Computed values

1. CuMoO3 (P-1): r2SCAN+U cell volume per atom 11.4 Å3/atom
2. trigonal Na₃Fe₂Co₁₀As₃₆ (P3̄): r2SCAN meta-GGA modulus of rigidity (G) 92 GPa, Young's modulus E 220 GPa